Computed values

| crystal | system | theory | remark | mean position of the Si p level within the valence band, referenced to Ev [eV] | bottom of the Si p level in the valence band (above the valence band edge) [eV] | upper edge of the Si p states within the valence band, referred to the VBM [eV] | filling of the Si p level in the valence band [%] | share on Si of the Si p level in the valence band [%] |
|---|---|---|---|---|---|---|---|---|
| Si-doped AlP (F-43m, 6.25% of P sites substituted, 1.5×10²¹ cm⁻³) | periodic dopants in charge state q = 0, undoped lattice parameters from r2SCAN, w/o SOC | LAK on r2SCAN geometries | not checked against measurements; its carriers are neither clearly free nor bound; the valence band edge is ill-defined | -0.08 | -0.21 | 0.02 | 100 | 29 |